Relaxed structures from a DFT study of the fcc Ir(111) / FeB-type TiSi(010) junction

They can include metastable forms and reference structures, such as a clean host or a free molecule. Learned potentials proposed many of the starting structures, and made any amorphous part.

The stack (Ir75Si43Ti43), relaxed in r2SCAN under constraints:
161
Lattice="8.1778 0 0 1.1346 11.8254 0 0 0 36" pbc="T T F"
Ir 2.733 1.581 6.5
Ir 5.459 1.581 6.5
Ir 8.185 1.581 6.5
Ir 1.325 3.946 6.5
Ir 4.051 3.946 6.5
Ir 6.776 3.946 6.5
Ir 2.642 6.311 6.5
Ir 5.368 6.311 6.5
Ir 8.094 6.311 6.5
Ir 1.233 8.676 6.5
Ir 3.959 8.676 6.5
Ir 6.685 8.676 6.5
Ir 2.55 11.041 6.5
Ir 5.276 11.041 6.5
Ir 8.002 11.041 6.5
Ir 1.378 0.792 8.716
Ir 4.104 0.792 8.716
Ir 6.83 0.792 8.716
Ir 2.695 3.157 8.716
Ir 5.421 3.157 8.716
Ir 8.147 3.157 8.716
Ir 1.287 5.522 8.716
Ir 4.013 5.522 8.716
Ir 6.738 5.522 8.716
Ir 2.604 7.887 8.716
Ir 5.33 7.887 8.716
Ir 8.056 7.887 8.716
Ir 1.195 10.252 8.716
Ir 3.921 10.252 8.716
Ir 6.647 10.252 8.716
Ir 0.02 0.007 10.92
Ir 2.735 0.008 10.911
Ir 5.481 0.001 10.907
Ir 1.336 2.363 10.902
Ir 4.059 2.362 10.917
Ir 6.802 2.368 10.913
Ir 2.654 4.725 10.901
Ir 5.391 4.734 10.907
Ir 8.112 4.726 10.9
Ir 1.243 7.094 10.901
Ir 3.969 7.102 10.902
Ir 6.694 7.112 10.886
Ir 2.559 9.476 10.918
Ir 5.291 9.471 10.904
Ir 8.025 9.461 10.906
Ir 2.698 1.589 13.144
Ir 5.461 1.578 13.099
Ir 8.176 1.573 13.146
Ir 1.302 3.921 13.114
Ir 4.046 3.942 13.092
Ir 6.768 3.949 13.141
Ir 2.61 6.297 13.099
Ir 5.345 6.321 13.102
Ir 8.03 6.324 13.06
Ir 1.225 8.664 13.14
Ir 3.94 8.679 13.096
Ir 6.669 8.68 13.114
Ir 2.511 11.045 13.145
Ir 5.265 11.047 13.106
Ir 7.987 11.021 13.144
Ir 1.165 5.484 15.233
Ir 4.072 0.794 15.316
Ir 5.461 3.147 15.34
Ir 4.029 5.523 15.325
Ir 3.909 10.322 15.306
Ir 6.878 0.718 15.379
Ir 2.657 3.172 15.402
Ir 2.583 7.83 15.398
Ir 8.089 7.83 15.354
Ir 5.314 7.871 15.352
Ir 6.692 5.512 15.55
Ir 1.168 10.185 15.506
Ir 6.615 10.288 15.466
Ir 8.16 3.113 15.58
Ir 1.433 0.802 15.656
Si 5.442 1.532 17.134
Si 3.933 8.894 17.127
Si 4.185 3.938 17.154
Si 6.734 8.63 17.175
Ti 2.3 5.573 17.29
Si 7.897 1.386 17.474
Si 7.818 6.281 17.478
Si 2.287 10.747 17.49
Ti 4.654 11.658 17.642
Ti 6.734 3.876 17.744
Ti 4.978 6.612 17.661
Ti 1.376 8.159 17.691
Ti 1.713 2.931 17.759
Ti 7.876 10.904 17.757
Si 3.226 1.75 19.437
Si 2.986 6.809 19.429
Ti 0.97 0.409 19.535
Ti 3.77 9.33 19.542
Si 6.073 10.682 19.509
Ti 5.88 1.343 19.56
Si 8.118 2.852 19.569
Ti 4.046 4.35 19.58
Ti 0.767 5.316 19.611
Si 6.322 5.689 19.551
Ti 7.18 8.223 19.568
Si 1.129 9.754 19.571
Si 4.459 2.539 21.327
Ti 4.835 6.86 21.326
Ti 1.553 7.912 21.344
Si 5.654 9.289 21.339
Ti 3.515 0.006 21.354
Si 7.665 1.407 21.376
Ti 1.765 2.92 21.351
Ti 6.633 3.934 21.375
Si 2.58 5.384 21.358
Si 7.576 6.492 21.38
Si 2.463 10.474 21.374
Ti 7.908 10.829 21.374
Ti 0.959 0.384 23.186
Ti 5.834 1.383 23.168
Si 3.129 1.773 23.173
Si 8.107 2.899 23.183
Ti 4.059 4.317 23.163
Ti 0.764 5.326 23.185
Si 6.217 5.717 23.178
Si 3.024 6.846 23.171
Ti 7.152 8.264 23.167
Ti 3.853 9.274 23.162
Si 1.139 9.658 23.182
Si 6.107 10.781 23.179
Ti 3.51 0.008 25
Si 7.652 1.42 25
Si 4.454 2.554 25
Ti 1.732 2.94 25
Ti 6.614 3.95 25
Si 2.578 5.362 25
Si 7.558 6.495 25
Ti 4.836 6.882 25
Ti 1.541 7.892 25
Si 5.682 9.304 25
Si 2.484 10.437 25
Ti 7.94 10.823 25
Ti 0.953 0.377 26.822
Ti 5.836 1.387 26.822
Si 3.113 1.773 26.822
Si 8.093 2.906 26.822
Ti 4.057 4.318 26.822
Ti 0.762 5.328 26.822
Si 6.217 5.715 26.822
Si 3.02 6.848 26.822
Ti 7.161 8.26 26.822
Ti 3.866 9.27 26.822
Si 1.144 9.657 26.822
Si 6.124 10.79 26.822
Ti 3.51 0.008 28.644
Si 7.652 1.42 28.644
Si 4.454 2.554 28.644
Ti 1.732 2.94 28.644
Ti 6.614 3.95 28.644
Si 2.578 5.362 28.644
Si 7.558 6.495 28.644
Ti 4.836 6.882 28.644
Ti 1.541 7.892 28.644
Si 5.682 9.304 28.644
Si 2.484 10.437 28.644
Ti 7.94 10.823 28.644

The stack (Ir75Si42Ti42), relaxed in r2SCAN under constraints:
159
Lattice="8.1778 0 0 1.1346 11.8254 0 0 0 36" pbc="T T F"
Ir 2.733 1.581 6.5
Ir 5.459 1.581 6.5
Ir 8.185 1.581 6.5
Ir 1.325 3.946 6.5
Ir 4.051 3.946 6.5
Ir 6.776 3.946 6.5
Ir 2.642 6.311 6.5
Ir 5.368 6.311 6.5
Ir 8.094 6.311 6.5
Ir 1.233 8.676 6.5
Ir 3.959 8.676 6.5
Ir 6.685 8.676 6.5
Ir 2.55 11.041 6.5
Ir 5.276 11.041 6.5
Ir 8.002 11.041 6.5
Ir 1.378 0.792 8.716
Ir 4.104 0.792 8.716
Ir 6.83 0.792 8.716
Ir 2.695 3.157 8.716
Ir 5.421 3.157 8.716
Ir 8.147 3.157 8.716
Ir 1.287 5.522 8.716
Ir 4.013 5.522 8.716
Ir 6.738 5.522 8.716
Ir 2.604 7.887 8.716
Ir 5.33 7.887 8.716
Ir 8.056 7.887 8.716
Ir 1.195 10.252 8.716
Ir 3.921 10.252 8.716
Ir 6.647 10.252 8.716
Ir 0.034 0.002 10.923
Ir 2.741 0.009 10.909
Ir 5.475 0.002 10.903
Ir 1.334 2.375 10.929
Ir 4.049 2.368 10.903
Ir 6.806 2.371 10.903
Ir 2.65 4.734 10.908
Ir 5.392 4.741 10.899
Ir 8.117 4.738 10.924
Ir 1.246 7.088 10.909
Ir 3.966 7.094 10.905
Ir 6.708 7.102 10.902
Ir 2.561 9.47 10.915
Ir 5.292 9.478 10.892
Ir 8.027 9.464 10.903
Ir 2.697 1.578 13.131
Ir 5.461 1.582 13.072
Ir 4.037 3.955 13.074
Ir 6.774 3.957 13.121
Ir 2.611 6.305 13.119
Ir 5.358 6.311 13.093
Ir 1.216 8.658 13.117
Ir 3.957 8.688 13.076
Ir 6.681 8.685 13.097
Ir 7.992 11.025 13.109
Ir 5.254 11.062 13.109
Ir 8.171 1.568 13.162
Ir 1.301 3.946 13.182
Ir 8.092 6.295 13.171
Ir 2.536 11.045 13.163
Ir 6.769 0.731 15.296
Ir 4.079 0.839 15.325
Ir 2.694 3.135 15.348
Ir 5.387 3.149 15.274
Ir 3.952 5.526 15.305
Ir 2.627 7.848 15.309
Ir 5.284 7.913 15.283
Ir 8.022 7.856 15.348
Ir 6.621 5.525 15.426
Ir 1.149 10.168 15.399
Ir 3.878 10.247 15.357
Ir 6.582 10.258 15.405
Ir 8.103 3.098 15.453
Ir 1.347 0.769 15.756
Ir 1.185 5.493 15.752
Si 4.379 2.497 17.32
Si 2.479 10.429 17.343
Si 7.66 1.476 17.351
Si 2.851 5.217 17.383
Si 7.567 6.484 17.355
Si 5.73 9.216 17.366
Ti 6.607 3.904 17.546
Ti 4.894 6.778 17.518
Ti 1.515 7.905 17.486
Ti 7.962 10.806 17.535
Ti 4.677 11.742 17.531
Ti 1.668 2.936 17.578
Ti 0.956 0.368 19.248
Ti 0.791 5.312 19.25
Ti 5.852 1.375 19.314
Si 3.162 1.743 19.302
Si 6.288 5.684 19.323
Si 3.029 6.81 19.267
Ti 7.194 8.224 19.314
Ti 3.877 9.268 19.287
Si 1.193 9.648 19.308
Si 6.155 10.727 19.315
Si 8.087 2.873 19.351
Ti 4.092 4.281 19.385
Si 7.671 1.374 21.13
Si 4.471 2.505 21.146
Ti 1.755 2.901 21.142
Si 2.576 5.344 21.12
Si 7.596 6.46 21.129
Ti 4.854 6.837 21.127
Ti 1.572 7.87 21.136
Si 5.694 9.267 21.125
Si 2.502 10.427 21.117
Ti 4.673 11.796 21.139
Ti 6.63 3.909 21.162
Ti 7.961 10.78 21.153
Ti 0.976 0.348 22.948
Ti 4.076 4.29 22.941
Si 3.039 6.811 22.949
Ti 7.188 8.231 22.944
Ti 3.88 9.239 22.942
Ti 5.854 1.345 22.951
Si 3.137 1.737 22.958
Si 8.114 2.863 22.956
Ti 0.78 5.289 22.954
Si 6.244 5.691 22.954
Si 1.176 9.627 22.953
Si 6.141 10.746 22.955
Si 7.673 1.387 24.775
Si 4.475 2.521 24.775
Ti 1.752 2.907 24.775
Ti 6.635 3.917 24.775
Si 2.599 5.329 24.775
Si 7.579 6.462 24.775
Ti 4.856 6.849 24.775
Ti 1.561 7.859 24.775
Si 5.703 9.271 24.775
Si 2.505 10.404 24.775
Ti 7.961 10.791 24.775
Ti 4.665 11.801 24.775
Ti 0.974 0.344 26.598
Ti 5.856 1.354 26.598
Si 3.134 1.74 26.598
Si 8.114 2.873 26.598
Ti 4.078 4.285 26.598
Ti 0.783 5.296 26.598
Si 6.238 5.682 26.598
Si 3.04 6.815 26.598
Ti 7.182 8.227 26.598
Ti 3.887 9.237 26.598
Si 1.165 9.624 26.598
Si 6.145 10.757 26.598
Si 7.673 1.387 28.42
Si 4.475 2.521 28.42
Ti 1.752 2.907 28.42
Ti 6.635 3.917 28.42
Si 2.599 5.329 28.42
Si 7.579 6.462 28.42
Ti 4.856 6.849 28.42
Ti 1.561 7.859 28.42
Si 5.703 9.271 28.42
Si 2.505 10.404 28.42
Ti 7.961 10.791 28.42
Ti 4.665 11.801 28.42

The stack (Ir75Si43Ti43), relaxed in r2SCAN under constraints:
161
Lattice="8.1778 0 0 1.1346 11.8254 0 0 0 36" pbc="T T F"
Ir 2.733 1.581 6.5
Ir 5.459 1.581 6.5
Ir 8.185 1.581 6.5
Ir 1.325 3.946 6.5
Ir 4.051 3.946 6.5
Ir 6.776 3.946 6.5
Ir 2.642 6.311 6.5
Ir 5.368 6.311 6.5
Ir 8.094 6.311 6.5
Ir 1.233 8.676 6.5
Ir 3.959 8.676 6.5
Ir 6.685 8.676 6.5
Ir 2.55 11.041 6.5
Ir 5.276 11.041 6.5
Ir 8.002 11.041 6.5
Ir 1.378 0.792 8.716
Ir 4.104 0.792 8.716
Ir 6.83 0.792 8.716
Ir 2.695 3.157 8.716
Ir 5.421 3.157 8.716
Ir 8.147 3.157 8.716
Ir 1.287 5.522 8.716
Ir 4.013 5.522 8.716
Ir 6.738 5.522 8.716
Ir 2.604 7.887 8.716
Ir 5.33 7.887 8.716
Ir 8.056 7.887 8.716
Ir 1.195 10.252 8.716
Ir 3.921 10.252 8.716
Ir 6.647 10.252 8.716
Ir 0.032 0.004 10.9
Ir 2.751 0.006 10.914
Ir 5.466 0 10.902
Ir 1.336 2.37 10.912
Ir 4.053 2.365 10.904
Ir 6.78 2.365 10.914
Ir 2.658 4.726 10.904
Ir 5.374 4.741 10.919
Ir 8.104 4.739 10.9
Ir 1.257 7.095 10.895
Ir 3.978 7.104 10.907
Ir 6.686 7.104 10.904
Ir 2.582 9.465 10.911
Ir 5.289 9.47 10.907
Ir 8.009 9.46 10.908
Ir 5.419 1.57 13.109
Ir 8.162 1.566 13.112
Ir 4.017 3.936 13.135
Ir 1.308 3.953 13.11
Ir 6.764 3.952 13.092
Ir 2.644 6.299 13.102
Ir 5.333 6.317 13.139
Ir 8.08 6.322 13.088
Ir 1.236 8.676 13.082
Ir 3.951 8.674 13.143
Ir 6.654 8.676 13.126
Ir 2.541 11.049 13.134
Ir 5.245 11.04 13.146
Ir 7.995 11.038 13.078
Ir 2.697 1.573 13.151
Ir 5.376 3.137 15.3
Ir 8.111 3.126 15.317
Ir 6.728 5.597 15.314
Ir 8.036 7.893 15.306
Ir 1.24 10.241 15.321
Ir 6.632 10.231 15.316
Ir 4.088 0.773 15.416
Ir 6.787 0.814 15.35
Ir 2.668 3.134 15.433
Ir 1.286 5.579 15.369
Ir 2.653 7.826 15.352
Ir 3.978 5.468 15.492
Ir 3.925 10.233 15.534
Ir 1.329 0.789 15.561
Ir 5.392 7.908 15.629
Si 6.651 4.077 17.076
Si 1.242 8.637 17.123
Si 8.091 10.998 17.11
Ti 0.998 4.242 17.34
Si 5.187 5.996 17.44
Si 3.706 8.573 17.428
Si 5.195 0.824 17.511
Si 2.166 1.79 17.549
Ti 7.546 6.906 17.621
Ti 7.687 1.771 17.66
Ti 4.195 3.321 17.659
Ti 2.651 6.286 17.738
Ti 5.67 10.137 17.693
Ti 2.466 11.02 17.719
Si 5.824 2.105 19.446
Si 0.826 5.875 19.447
Si 7.208 8.861 19.36
Ti 3.582 0.609 19.529
Ti 6.7 4.543 19.494
Si 3.999 5.005 19.516
Ti 4.976 7.507 19.471
Ti 1.696 8.435 19.537
Si 3.918 9.979 19.519
Ti 8 11.437 19.527
Si 0.962 0.948 19.561
Ti 1.917 3.455 19.679
Si 5.407 0.638 21.318
Ti 7.683 2.117 21.319
Ti 4.392 3.16 21.311
Si 8.525 4.55 21.341
Si 5.341 5.721 21.317
Ti 2.615 6.086 21.347
Ti 7.527 7.083 21.274
Si 3.497 8.496 21.328
Si 8.434 9.618 21.276
Ti 5.747 10.001 21.302
Si 2.249 1.707 21.39
Ti 2.433 10.998 21.356
Si 5.871 2.094 23.141
Ti 6.713 4.523 23.134
Si 4.009 4.913 23.146
Si 0.792 6.04 23.143
Ti 4.955 7.458 23.143
Ti 1.651 8.466 23.122
Si 7.121 8.841 23.127
Si 3.923 9.969 23.148
Ti 8.037 11.388 23.117
Ti 3.619 0.564 23.162
Si 0.886 0.956 23.16
Ti 1.841 3.511 23.15
Si 5.436 0.61 24.966
Si 2.238 1.743 24.966
Ti 7.694 2.13 24.966
Ti 4.399 3.14 24.966
Si 8.54 4.552 24.966
Si 5.343 5.685 24.966
Ti 2.62 6.071 24.966
Ti 7.503 7.082 24.966
Si 3.467 8.494 24.966
Si 8.447 9.627 24.966
Ti 5.724 10.013 24.966
Ti 2.429 11.023 24.966
Ti 3.62 0.577 26.788
Si 0.898 0.963 26.788
Si 5.878 2.096 26.788
Ti 1.842 3.508 26.788
Ti 6.724 4.518 26.788
Si 4.002 4.905 26.788
Si 0.804 6.038 26.788
Ti 4.946 7.45 26.788
Ti 1.651 8.46 26.788
Si 7.106 8.846 26.788
Si 3.908 9.98 26.788
Ti 8.05 11.392 26.788
Si 5.436 0.61 28.611
Si 2.238 1.743 28.611
Ti 7.694 2.13 28.611
Ti 4.399 3.14 28.611
Si 8.54 4.552 28.611
Si 5.343 5.685 28.611
Ti 2.62 6.071 28.611
Ti 7.503 7.082 28.611
Si 3.467 8.494 28.611
Si 8.447 9.627 28.611
Ti 5.724 10.013 28.611
Ti 2.429 11.023 28.611

The stack (Ir75Si42Ti42), relaxed in r2SCAN under constraints:
159
Lattice="8.1778 0 0 1.1346 11.8254 0 0 0 36" pbc="T T F"
Ir 2.733 1.581 6.5
Ir 5.459 1.581 6.5
Ir 8.185 1.581 6.5
Ir 1.325 3.946 6.5
Ir 4.051 3.946 6.5
Ir 6.776 3.946 6.5
Ir 2.642 6.311 6.5
Ir 5.368 6.311 6.5
Ir 8.094 6.311 6.5
Ir 1.233 8.676 6.5
Ir 3.959 8.676 6.5
Ir 6.685 8.676 6.5
Ir 2.55 11.041 6.5
Ir 5.276 11.041 6.5
Ir 8.002 11.041 6.5
Ir 1.378 0.792 8.716
Ir 4.104 0.792 8.716
Ir 6.83 0.792 8.716
Ir 2.695 3.157 8.716
Ir 5.421 3.157 8.716
Ir 8.147 3.157 8.716
Ir 1.287 5.522 8.716
Ir 4.013 5.522 8.716
Ir 6.738 5.522 8.716
Ir 2.604 7.887 8.716
Ir 5.33 7.887 8.716
Ir 8.056 7.887 8.716
Ir 1.195 10.252 8.716
Ir 3.921 10.252 8.716
Ir 6.647 10.252 8.716
Ir 0.034 -0.001 10.925
Ir 2.739 0.003 10.904
Ir 1.334 2.375 10.913
Ir 4.05 2.365 10.906
Ir 6.806 2.368 10.908
Ir 2.643 4.739 10.903
Ir 5.39 4.741 10.899
Ir 8.111 4.737 10.921
Ir 1.238 7.096 10.9
Ir 3.965 7.095 10.905
Ir 6.709 7.104 10.908
Ir 2.561 9.466 10.92
Ir 5.291 9.473 10.894
Ir 8.028 9.458 10.903
Ir 6.613 11.824 10.903
Ir 2.692 1.579 13.133
Ir 5.457 1.582 13.077
Ir 8.169 1.576 13.146
Ir 4.03 3.952 13.059
Ir 6.762 3.953 13.129
Ir 2.588 6.309 13.118
Ir 5.358 6.306 13.092
Ir 1.217 8.658 13.129
Ir 3.958 8.684 13.083
Ir 6.683 8.685 13.114
Ir 5.26 11.048 13.098
Ir 7.989 11.021 13.116
Ir 1.29 3.95 13.156
Ir 8.078 6.3 13.159
Ir 2.535 11.042 13.163
Ir 6.849 0.715 15.329
Ir 4.064 0.792 15.281
Ir 2.662 3.157 15.301
Ir 5.407 3.176 15.317
Ir 3.968 5.58 15.262
Ir 2.642 7.834 15.323
Ir 5.298 7.912 15.308
Ir 6.675 5.519 15.447
Ir 8.052 7.842 15.375
Ir 1.168 10.171 15.42
Ir 3.896 10.244 15.361
Ir 6.602 10.248 15.442
Ir 8.14 3.121 15.478
Ir 1.423 0.79 15.72
Ir 1.257 5.504 15.785
Si 5.399 1.597 17.075
Si 3.99 4.143 17.073
Si 7.851 1.427 17.39
Si 7.679 6.408 17.375
Si 5.784 9.154 17.4
Si 2.502 10.409 17.368
Ti 4.858 6.686 17.513
Ti 1.566 7.888 17.514
Ti 1.708 2.998 17.59
Ti 6.688 3.892 17.622
Ti 7.988 10.804 17.589
Ti 4.698 11.673 17.576
Ti 1.064 0.364 19.292
Si 3.296 1.784 19.28
Ti 0.853 5.319 19.323
Si 3.075 6.767 19.315
Ti 3.924 9.244 19.33
Si 1.252 9.637 19.346
Ti 5.964 1.309 19.437
Si 8.18 2.868 19.411
Si 6.378 5.714 19.362
Ti 7.262 8.208 19.358
Si 6.199 10.674 19.369
Ti 4.203 4.318 19.501
Si 7.786 1.361 21.196
Si 4.545 2.489 21.187
Ti 1.847 2.895 21.179
Ti 6.709 3.906 21.208
Si 2.643 5.349 21.179
Si 7.668 6.456 21.183
Ti 4.921 6.834 21.186
Ti 1.642 7.866 21.184
Si 5.754 9.248 21.176
Si 2.567 10.418 21.163
Ti 8.028 10.768 21.198
Ti 4.735 11.796 21.17
Ti 1.061 0.338 23.005
Ti 5.934 1.339 22.995
Si 3.215 1.732 23.007
Si 8.196 2.86 23.007
Ti 4.15 4.284 22.986
Ti 0.853 5.287 23.01
Si 6.318 5.685 23.005
Si 3.111 6.811 23.007
Ti 7.259 8.226 22.996
Ti 3.95 9.237 22.992
Si 1.247 9.623 23.004
Si 6.21 10.742 23
Si 7.747 1.382 24.826
Si 4.55 2.516 24.826
Ti 1.827 2.902 24.826
Ti 6.71 3.912 24.826
Si 2.674 5.324 24.826
Si 7.654 6.457 24.826
Ti 4.931 6.844 24.826
Ti 1.636 7.854 24.826
Si 5.778 9.266 24.826
Si 2.58 10.399 24.826
Ti 8.035 10.785 24.826
Ti 4.74 11.796 24.826
Ti 1.049 0.339 26.649
Ti 5.931 1.349 26.649
Si 3.209 1.735 26.649
Si 8.189 2.868 26.649
Ti 4.153 4.28 26.649
Ti 0.858 5.291 26.649
Si 6.313 5.677 26.649
Si 3.115 6.81 26.649
Ti 7.257 8.222 26.649
Ti 3.962 9.232 26.649
Si 1.239 9.619 26.649
Si 6.219 10.752 26.649
Si 7.747 1.382 28.471
Si 4.55 2.516 28.471
Ti 1.827 2.902 28.471
Ti 6.71 3.912 28.471
Si 2.674 5.324 28.471
Si 7.654 6.457 28.471
Ti 4.931 6.844 28.471
Ti 1.636 7.854 28.471
Si 5.778 9.266 28.471
Si 2.58 10.399 28.471
Ti 8.035 10.785 28.471
Ti 4.74 11.796 28.471

The stack (Ir74Si42Ti42), relaxed in r2SCAN under constraints:
158
Lattice="8.1778 0 0 1.1346 11.8254 0 0 0 36" pbc="T T F"
Ir 2.733 1.581 6.5
Ir 5.459 1.581 6.5
Ir 8.185 1.581 6.5
Ir 1.325 3.946 6.5
Ir 4.051 3.946 6.5
Ir 6.776 3.946 6.5
Ir 2.642 6.311 6.5
Ir 5.368 6.311 6.5
Ir 8.094 6.311 6.5
Ir 1.233 8.676 6.5
Ir 3.959 8.676 6.5
Ir 6.685 8.676 6.5
Ir 2.55 11.041 6.5
Ir 5.276 11.041 6.5
Ir 8.002 11.041 6.5
Ir 1.378 0.792 8.716
Ir 4.104 0.792 8.716
Ir 6.83 0.792 8.716
Ir 2.695 3.157 8.716
Ir 5.421 3.157 8.716
Ir 8.147 3.157 8.716
Ir 1.287 5.522 8.716
Ir 4.013 5.522 8.716
Ir 6.738 5.522 8.716
Ir 2.604 7.887 8.716
Ir 5.33 7.887 8.716
Ir 8.056 7.887 8.716
Ir 1.195 10.252 8.716
Ir 3.921 10.252 8.716
Ir 6.647 10.252 8.716
Ir 0.023 0.011 10.919
Ir 2.755 0.002 10.925
Ir 5.472 0.01 10.912
Ir 1.342 2.352 10.926
Ir 4.064 2.364 10.93
Ir 6.786 2.354 10.918
Ir 2.659 4.74 10.905
Ir 5.364 4.735 10.889
Ir 8.117 4.728 10.891
Ir 1.257 7.09 10.888
Ir 3.969 7.088 10.898
Ir 6.689 7.084 10.886
Ir 2.574 9.469 10.911
Ir 5.284 9.471 10.916
Ir 8.024 9.481 10.895
Ir 6.732 3.958 13.045
Ir 1.338 3.935 13.092
Ir 5.33 6.311 13.099
Ir 8.083 6.309 13.064
Ir 1.236 8.688 13.092
Ir 3.941 8.659 13.11
Ir 6.692 8.678 13.053
Ir 7.988 11.077 13.12
Ir 8.177 1.541 13.24
Ir 2.709 1.561 13.153
Ir 5.448 1.565 13.179
Ir 4.022 3.943 13.158
Ir 2.636 6.299 13.159
Ir 2.528 11.064 13.154
Ir 5.262 11.066 13.168
Ir 8.072 3.285 15.177
Ir 8.022 7.901 15.245
Ir 5.412 3.137 15.298
Ir 6.666 5.55 15.275
Ir 5.348 7.844 15.305
Ir 1.166 10.23 15.335
Ir 6.618 10.218 15.293
Ir 2.647 3.04 15.387
Ir 1.178 5.522 15.381
Ir 2.574 7.856 15.376
Ir 3.926 10.152 15.353
Ir 4.172 0.709 15.696
Ir 3.917 5.467 15.703
Ir 0.294 0.937 16.065
Si 2.346 1.271 17.12
Si 7.042 2.6 17.207
Ti 7.55 11.729 17.192
Si 5.588 5.123 17.341
Si 2.137 6.39 17.321
Si 8.446 9.134 17.297
Si 5.268 10.35 17.288
Ti 1.2 3.777 17.433
Ti 4.42 2.833 17.517
Ti 7.635 6.698 17.479
Ti 4.276 7.793 17.473
Ti 2.521 10.629 17.464
Ti 0.427 1.254 19.119
Ti 3.712 0.268 19.152
Si 5.94 1.603 19.176
Si 2.643 2.747 19.246
Ti 3.541 5.198 19.184
Si 0.865 5.561 19.246
Si 5.785 6.696 19.224
Ti 1.761 8.122 19.242
Ti 6.617 9.164 19.233
Si 3.948 9.546 19.25
Si 8.852 10.626 19.215
Ti 6.857 4.168 19.322
Si 2.222 1.259 21.025
Si 7.239 2.367 21.042
Ti 4.511 2.773 21.028
Si 8.44 9.166 21.043
Si 5.25 10.331 21.044
Ti 1.204 3.794 21.083
Si 5.322 5.223 21.052
Si 2.168 6.348 21.051
Ti 7.608 6.731 21.054
Ti 4.319 7.761 21.065
Ti 2.52 10.676 21.054
Ti 7.416 11.687 21.062
Ti 3.721 0.239 22.862
Ti 0.426 1.231 22.867
Si 5.887 1.629 22.867
Si 2.691 2.745 22.862
Ti 6.831 4.172 22.851
Ti 3.527 5.173 22.873
Si 0.816 5.577 22.872
Si 5.788 6.697 22.87
Ti 1.756 8.122 22.859
Ti 6.626 9.129 22.86
Si 3.918 9.523 22.87
Si 8.888 10.638 22.87
Si 2.243 1.276 24.69
Si 7.223 2.409 24.69
Ti 4.501 2.796 24.69
Ti 1.206 3.806 24.69
Si 5.347 5.218 24.69
Si 2.15 6.351 24.69
Ti 7.605 6.737 24.69
Ti 4.31 7.748 24.69
Si 8.452 9.16 24.69
Si 5.254 10.293 24.69
Ti 2.531 10.679 24.69
Ti 7.414 11.689 24.69
Ti 3.722 0.232 26.513
Ti 0.427 1.242 26.513
Si 5.883 1.629 26.513
Si 2.685 2.762 26.513
Ti 6.827 4.174 26.513
Ti 3.531 5.184 26.513
Si 0.809 5.571 26.513
Si 5.789 6.704 26.513
Ti 1.753 8.116 26.513
Ti 6.636 9.126 26.513
Si 3.913 9.512 26.513
Si 8.893 10.646 26.513
Si 2.243 1.276 28.335
Si 7.223 2.409 28.335
Ti 4.501 2.796 28.335
Ti 1.206 3.806 28.335
Si 5.347 5.218 28.335
Si 2.15 6.351 28.335
Ti 7.605 6.737 28.335
Ti 4.31 7.748 28.335
Si 8.452 9.16 28.335
Si 5.254 10.293 28.335
Ti 2.531 10.679 28.335
Ti 7.414 11.689 28.335
